Simulation summary

ScP2O7 [P21] by DFT-r2SCAN -> effective hole mass along a direction 4° from the a axis 2.6 mₑ, effective mass of holes in the b direction 6.5 mₑ, effective mass of holes at 4° to the ab-plane normal 32 mₑ
CaPd2Bi2 [P21/m] by DFT-r2SCAN -> optical dielectric constant (real part, 633 nm) -2.3, imaginary permittivity ε″ at 633 nm 11